Simulation summary

Within r2SCAN, an O atom (bonded to 1 In, 1 Ga and 1 Zn; 2.77 Å from the defect) at an O vacancy holding one H (charge +1; as H on metal; the missing O was bonded to 2 Ga and 2 Zn; nearest metals Ga at 1.8 Å, Ga at 1.9 Å, Zn at 2.6 Å, Zn at 3.3 Å and Zn at 3.6 Å) in low-density a-InGaZnO₄ (ρ = 5.24 g/cm³) (remark: not checked against measurements; a learned potential made the glass; without the cell's charged background, about 0.2 eV higher per unit of positive charge; with the core hole its sign may differ) is found to have an O 1s binding energy shift without final-state effects, relative to the O average in the defect-free film of 0.29 eV and a defect-induced initial-state shift in the O 1s binding energy of the same atom of 0.04 eV.